Simulation summary

We ran HSE06 on Ba2CrO5 in C2/m and found that its calculated least direct gap is 2.37 eV. When the Zn interstitial in Zr₁₅N₁₆ in #2 is calculated with r2SCAN (remark: with the framework broken), the binding energy of one added Zn atom is -0.63 eV. When Tb₂In₃Pb₃ in #47 is calculated with r2SCAN+rVV10, the volume is 26.1 Å³ per atom. When a (311)-oriented BiMg₂O₄ surface in #227 is calculated with r2SCAN, the ionization potential is 4.73 eV. When Mn₁₃Fe₃ in #38 is calculated with r2SCAN, the largest atomic moment is 3.62 μB, the magnetisation is 0.32 T and the size of the spin polarisation at Fermi level is 18 %. When KGe2N3 in Cmc21 is calculated with HSE06+D3, the formation energy is -0.30 eV per atom. When HfPd₄In₃ in #139 is calculated with r2SCAN, the density is 11.23 g/cm³, the energy above competing phases is 17 meV/atom, the cohesive energy is 4.40 eV/atom and the states at Fermi level is 0.23 per eV per atom. When LiGaSi2O6 in C2/c is calculated with r2SCAN, the density is 3.74 g/cm³, the energy above competing phases is 13 meV/atom and the cohesive energy is 5.79 eV/atom.